First-principles data

formula & space group & system & observed & functional & remark & result \\
\hline
SnIn$_{3}$Cu$_{2}$Au$_{2}$ & Pmm2 & +1% (001) biaxial strain & - & GGA-PBE & - & longest distance from Cu to its first shell of neighbours 2.914 Å; strain normal to the (001) plane -0.946 % \\
VSiC2 & R3m & - & - & PET-MAD-S 1.6 (machine-learned potential) & - & elastic constant C44 80.08 GPa; Poisson's ratio (Hill average) 0.299; longitudinal speed of sound in a polycrystal 9.524 km/s; transverse speed of sound in a polycrystal 5.100 km/s; elastic Debye temperature 765.2 K \\
Na7LiB4O10 & P1 & - & - & GGA-PBE & doubtful & hole mass (harmonic mean over directions) 6.726 m_e \\
LaBiSc2O6 & P-3m1 & - & - & MACE-MPA-0 (machine-learned potential) & - & lowest optical phonon at the zone centre (negative if imaginary) 37.77 cm⁻¹ \\
simple cubic Sn & - & - & Sn (I41/amd): Young's modulus 50 GPa (293 K, annealed); Sn (body-centred tetragonal, I41/amd): shear modulus 19 GPa; Sn (tetragonal, I41/amd): Poisson's ratio 0.33 (298 K) & GGA-PBEsol & - & shear modulus (Hill average) 13.45 GPa; Young's modulus (Hill average) 37.30 GPa; elastic constant C11 128.0 GPa; elastic constant C12 17.99 GPa; elastic constant C44 2.20 GPa; Poisson's ratio (Hill average) 0.386 \\
Al4HfGeSi2O14 & Cm & - & - & rSCAN & doubtful: it includes the strain energy of another functional's geometry & formation energy -3.10 eV per atom \\
Cs2PbSnCl6 & P4/mmm & - & - & GGA-PBEsol & - & volume 34.7 Å³ per atom \\
WS$_{3}$ & Pm$\bar{3}$m & - & - & PET-OMat-S (machine-learned potential) & doubtful: it includes the strain energy of another functional's geometry & energy relative to the P4/nmm structure 67.79 meV/atom \\